Calculated properties

The Ti$_\text{Hf}$–V$_\text{O}$ pair in ferroelectric orthorhombic HfO$_2$ (-1 charge state, spin-1/2, at the O site with 4 Hf neighbors at an average distance of 2.18 Å, near-C1 symmetry) was studied in r²SCAN on HSE06 geometries (remark: the electron may be partly the host's own), where its N↑ − N↓ summed over all Hf atoms equals 0.04 electrons, its N↑ − N↓ summed over all O atoms equals 0.09 electrons and its N↑ − N↓ summed over all Ti atoms equals 0.87 electrons.